Simulation summary

* unsupported (101) thin film of polar orthorhombic HfO2 (space group Pmn21) with a thickness of 6 metal-atom layers, (hkl) referred to 3.4 × 5.1 × 3.8 Å, 2 H2O adsorbed on either face per 26 Å² cell, faces denoted by the polarization sense as cut: r²SCAN+rVV10 (remark: not checked against measurements; the film left that phase as it relaxed, and what it became depends on the search) interlayer relaxation between cation layers 1 and 2 relative to the bulk (numbered from the positive polar surface) -8.1 %, interlayer relaxation between cation layers 2 and 3 relative to the bulk (numbered from the positive polar surface) 6.4 %, interlayer relaxation between cation layers 3 and 4 relative to the bulk (numbered from the positive polar surface) -7.7 %, interlayer relaxation between cation layers 4 and 5 relative to the bulk (numbered from the positive polar surface) 6.4 %, interlayer relaxation between cation layers 5 and 6 relative to the bulk (numbered from the positive polar surface) -8.8 %
* a free-standing (100) film of 7 cation layers cut from tetragonal (P42/nmc) Hf0.5Zr0.5O2, indexed on a 3.6 × 3.6 × 5.2 Å cell, Hf and Zr in alternate planes, bare: r²SCAN+rVV10 (remark: this method missed its lab check; it may have no barrier to the lower form; only metastable) deviation of the cation interplanar spacing d_1,2 from its bulk value (planes indexed from the surface, averaged over the two film surfaces) -15.5 %, deviation of the cation interplanar spacing d_2,3 from its bulk value (planes indexed from the surface, averaged over the two film surfaces) 8.7 %, deviation of the cation interplanar spacing d_3,4 from its bulk value (planes indexed from the surface, averaged over the two film surfaces) -0.7 %